Simulation summary

With LDA, we obtain for trigonal Hf2TiSe4Te2 (P3m1, no. 156) (ε_biax = +2.4% in the (0001) plane, all other strains zero) (remark: doubtful) a density of electronic states g(E) within roughly 0.2 eV on either side of the Fermi level of 0.188 states/eV per atom. With LDA, we obtain for CeYCo4Si4 (C2/m) (-2% biaxial strain in the (001) plane) (remark: doubtful) a density of electronic states g(E) within roughly 0.2 eV on either side of the Fermi level of 0.851 states/eV per atom. Calculations on RuCoSi2 (P4/mmm) (at 6 GPa) with PW91 yield a density of electronic states g(E) within roughly 0.2 eV on either side of the Fermi level of 0.473 states/eV per atom. Calculations on tetragonal Cd5SeTe4 (I4/mmm, no. 139) with rev-vdW-DF2 yield a density of electronic states g(E) within roughly 0.2 eV on either side of the Fermi level of 0.465 states/eV per atom, a Hill shear modulus of 22.39 GPa, a Young's modulus (Voigt–Reuss–Hill average) of 58.61 GPa, an elastic stiffness constant C11 of 79.75 GPa, an elastic stiffness constant C12 of 44.87 GPa and an elastic stiffness constant C13 of 30.45 GPa. Calculations on orthorhombic HfZrV2Si4 (Pmm2, no. 25) with LAK yield a density of electronic states g(E) within roughly 0.2 eV on either side of the Fermi level of 0.406 states/eV per atom. Calculations on tetragonal Pb2TiNbO6 (P4/mmm, no. 123) (strained +4.5% in shear between [100] and [001]) with PBEsol yield a density of electronic states g(E) within roughly 0.2 eV on either side of the Fermi level of 0.240 states/eV per atom. With PBE+D3(BJ), we obtain for beta-In2Se3 (+3% isotropic strain within the (0001) plane) a density of electronic states g(E) within roughly 0.2 eV on either side of the Fermi level of 0.123 states/eV per atom, an E_strained − E_unstrained of 13.80 meV per atom and an average in-plane normal stress (+ tensile, − compressive) of 2.974 GPa. With PBE, we obtain for rhombohedral RuCo3Si4 (R3, no. 146) (-0.75% isotropic strain within the (0001) plane) a density of electronic states g(E) within roughly 0.2 eV on either side of the Fermi level of 0.543 states/eV per atom, a spin polarisation near the Fermi level of -46.21 %, a maximum site-projected spin moment of 0.292 Bohr magnetons, an E_strained − E_unstrained of 1.530 meV per atom and an average in-plane normal stress (+ tensile, − compressive) of -2.869 GPa. Calculations on Sr2NbTiO6 (P4/mmm) with LDA yield a density of electronic states g(E) within roughly 0.2 eV on either side of the Fermi level of 0.182 states/eV per atom. Calculations on hexagonal ThZn2 (P6/mmm, no. 191) (strained +3.6% in shear between [1-100] and [11-20]) with WC yield a density of electronic states g(E) within roughly 0.2 eV on either side of the Fermi level of 1.090 states/eV per atom and an average Fermi velocity of 3.328 10⁵ m/s. With PBE, we obtain for rhombohedral Ag2Sn2C3 (R3m, no. 160) a density of electronic states g(E) within roughly 0.2 eV on either side of the Fermi level of 0.247 states/eV per atom. With PBE, we obtain for hexagonal LaVGe3 (P63/mmc, no. 194) a density of electronic states g(E) within roughly 0.2 eV on either side of the Fermi level of 0.492 states/eV per atom.